Task: estimate the SevenNet-l3i5 (machine-learned potential) result for the (010) surface of Ru3Pt2Ni (Cm) (5.4 Å film).
Answer: E_surf 2.29 J/m2

Q: What does HSE06 give for Ta substituting for Ir (13-fold site) in Ir3Si (I4/mcm) (1 in 24)?
A: The substitutional energy is -1.25 eV.

Task: estimate the LDA result for the PtAgBi2 (10-10) surface (P-3m1) (11.5 Å film).
Answer: density of states N(E) averaged over approximately E_F ± 0.2 eV 0.429 states/eV per atom

Task: estimate the r2SCAN+D3(BJ)-ATM result for Ge replacing P (Ge_{P}) in Zn3PBrI2 (Pm) (1 in 4) (remark: doubtful: it includes the strain energy of another functional's geometry).
Answer: substitutional energy 2.31 eV